DFT results

At the r2SCAN+rVV10 level, one Ne atom in amorphous-phase TiSi₂O₆ (at one cell's bottleneck, in a ring of 1 Ti, 7 Si and 8 O atoms, centred 1.75 Å from the nearest atom of the undisturbed glass, closest contact Ne to O 2.46 Å) (remark: a learned potential made the glass) shows a length of the hop over the barrier of 6.2 Å, a largest net move of an atom of the glass in the hop over the barrier of 0.1 Å, a barrier of that single hop from its shallower side (at coarser settings) of 0.44 eV and a barrier of that single hop from its deeper side (at coarser settings) of 0.46 eV.